First-principles data

Task: estimate the PBE result for a neutral Te-on-Cd antisite (site 2 of 3) in MgCd3HgTe5 (Imm2) (30-atom cell, from the pure elements).
Answer: E_form 2.1 eV